DFT results

When a c-HfO<sub>2</sub> (111) slab in vacuum (Fm-3m, 5 cation layers) (each face losing 2 O per 44 Å² and gaining 2 F for every O lost) is calculated with r²SCAN on r²SCAN+rVV10 geometries (remark: not checked against measurements; the film left that phase as it relaxed, and what it became depends on the search), the surface excess energy per unit area, averaged over the top and bottom surfaces and referenced to the crystal and free HF and H<sub>2</sub>O at 0 K is -0.752 J/m², the E<sub>rel</sub> w.r.t. bulk monoclinic P21/c, HF(g) and H<sub>2</sub>O(g) at 0 K is 26.7 meV per cation and the absolute vacuum-level difference between the two surfaces is 0.00 eV.